Calculated properties

ordered In₀.₅Al₀.₅Se(0 0 1) [C2/c], 7.4 Å slab / TASK / theoretical minimum direct band gap 2.657 eV
Ca₆Mg₆Pd₁₁AuGa₁₂ [P31m] / r2SCAN+SOC / mean density of states in a window of roughly ±0.4 eV centred on EF 0.395 states/eV per atom
Sc4RhInGa2 [R-3m] / PBEsol / V/N 18.6 Å³ per atom
ZrTi5N [Cm] / r2SCAN / V/N 16.3 Å³ per atom
Y₃Ir₂Pd [C2/m], Ni replacing Pd, 1/4 substitution / PBEsol / ΔE_sub 1.06 eV
Mg2CdZn2Se5 [R3m], (11-20) surface, 8.2 Å film / HSE06 / theoretical E_gap 2.93 eV
UReB₃ [P6₃/mmc] / HISS / mean density of states in a window of roughly ±0.4 eV centred on EF 0.145 states/eV per atom
NiCu₃ [I4/mmm], neutral H interstitial, 32-atom host supercell, Cu-rich regime / HSE06 (remark: doubtful: it includes the strain energy of another functional's geometry) / ΔEf 0.02 eV
IrRhZnAl(1 1 0) [F-43m], 6.3 Å slab / HSE06 (remark: doubtful: it includes the strain energy of another functional's geometry) / γ_surf 2.24 J m-2
Ba₆Ni₅O₁₅ [R32], Co replacing Ni (site 3 of 3), 1/5 substitution / LAK (remark: doubtful: the moment doesn't fit the electron count, so bands are partly filled on this k-mesh) / net μ_spin per cell 5.95 Bohr magnetons / largest on-site spin moment 2.729 Bohr magnetons
orthorhombic SiSe2 [Ibam], Mo substituting for Si, 1 in 12 / HSE06+D3(BJ) (remark: doubtful: it includes the strain energy of another functional's geometry) / ΔE_sub 2.04 eV
Ca₂AuO₂Br(11-20) [R-3m], 3.8 Å slab / r2SCAN+D4 / γ_surf 0.76 J m-2